First-principles data

Formula	Space group	Case	Theory	Remark	E_vac − E_F [eV]
orthorhombic YZn₂Ge₂	No. 63	(0 0 1)-oriented surface, film thickness 4.0 Å	r2SCAN meta-GGA	doubtful	4.35